Formula  Case  Theory  Remark  Net Ru growth per cycle (100 °C) [atoms/nm²]  Net Ru growth per cycle (200 °C) [atoms/nm²]  Net Ru growth per cycle (300 °C) [atoms/nm²]  Net Ru growth per cycle (400 °C) [atoms/nm²]
thermal ALD of Ru on Ru(0001) from Ru(hfac)2(CO)2, then O2, then NH3  doses: 10 Pa for 2 s then 100 Pa for 10 s then 100 Pa for 10 s, with 5 s purges, hfac: hexafluoroacetylacetonate  a mean-field microkinetic model on rev-vdW-DF2 (worse than guessing on published processes)  this model missed its lab check; the model has no sink for the precursor's carbon, so any that stays limits growth; no growth of Ru, with solid RuO2 favoured; that may be false, as this functional puts deposition too far uphill  0.00  0.00  0.00  0.00